Simulation summary

PdAuBi8 in C222 (-2.25% uniaxial strain along [010]) was studied in DFT (PBEsol), where its electronic DOS in a window of about ±0.2 eV centered on the Fermi energy equals 0.569 states/eV per atom, its energy difference ΔE with respect to the unstrained lattice equals 2.498 meV/atom and its stress along the uniaxial loading direction (positive for tension) equals -1.108 GPa.
Within revPBE, TaInAg2O5 in #99 (at 15 GPa) is found to have an electronic DOS in a window of about ±0.2 eV centered on the Fermi energy of 0.044 states/eV per atom.